First-principles data

YNi3B4O12 (R32) by PBE+U → largest spin moment on one atom 1.640 μB
Zn2Ta2CrO8 (C2/c) by PBE+U → largest spin moment on one atom 3.710 μB
Cd2NiTa2O8 (C2/c) by r²SCAN → largest spin moment on one atom 1.710 μB
Sc2FeRh5B2 (P4/mbm) by GGA-PBE → largest spin moment on one atom 3.180 μB
FeCl2 (C2/m), +3% equibiaxial strain in (001) by LDA (remark: not the ground state) → largest spin moment on one atom 3.424 μB [measured: unstrained FeCl2 (R-3m): ordered moment = 4.2 μB (for Fe, 4.2 K)]
Ru2Co2Cu3Al7 (P4mm), at 12 GPa by LDA (VWN) (remark: doubtful) → largest spin moment on one atom 0.000 μB
LiFeF4 (I4_1/amd), at 5 GPa by GGA-PBEsol (remark: not the ground state) → largest spin moment on one atom 4.132 μB
Sr4V2BiO9 (Cm) by PBE+U → largest spin moment on one atom 1.240 μB
MgMn2Se4 (Fd-3m), in the ferromagnetic phase by GGA-PBE → largest spin moment on one atom 2.095 μB
Rb3K3MnO4 (P6_3mc) by r²SCAN → largest spin moment on one atom 4.360 μB
KNiAs3O9 (P-6c2) by PBE+U → largest spin moment on one atom 1.810 μB
TlTiV2F10 (Fdd2) by r²SCAN → largest spin moment on one atom 2.060 μB
GeCr2SiTe6 (R3), +1.5% [1-100]/[11-20] shear strain by rVV10 → largest spin moment on one atom 2.994 μB, energy relative to the unstrained cell 0.682 meV/atom, shear stress 0.504 GPa
Gd3CSb (Pm-3m), +6.75% shear strain between [110] and [001] by GGA-PBE → largest spin moment on one atom 6.843 μB, energy relative to the unstrained cell 14.08 meV/atom, shear stress 2.720 GPa
GdPd2P2 (I4/mmm) by r²SCAN → largest spin moment on one atom 6.780 μB
BiMn2SbO6 (R3), antiferromagnetic order between adjacent (0001) planes by GGA-PBE → largest spin moment on one atom 4.168 μB, energy relative to the ferromagnetic start 102.4 meV per Mn atom
TiNbO4 (I-4m2) by HSEsol → largest spin moment on one atom 0.614 μB
Na2Mn2PAs (P4mm) by GGA-PBE → largest spin moment on one atom 3.379 μB
VO (I4/mmm), at 8 GPa by PBE+U → largest spin moment on one atom 2.492 μB
MnNb2O6 (P4_2/mnm), under uniaxial strain of +1.6% in the [110] direction, other dimensions fixed by GGA-PBEsol → largest spin moment on one atom 3.871 μB, energy relative to the unstrained cell 2.973 meV/atom, uniaxial stress, positive in tension 5.286 GPa
ScMn5Fe2O12 (C2/m) by r²SCAN → largest spin moment on one atom 4.500 μB
PdNiAg2 (Pmmm), spins alternating (100) planes by GGA-PBEsol → largest spin moment on one atom 0.000 μB
TiV2NbO8 (Cmm2) by GGA-PBE (remark: doubtful) → largest spin moment on one atom 1.430 μB
MoReSn2Te8 (P3m1) by LDA (remark: doubtful) → largest spin moment on one atom 0.000 μB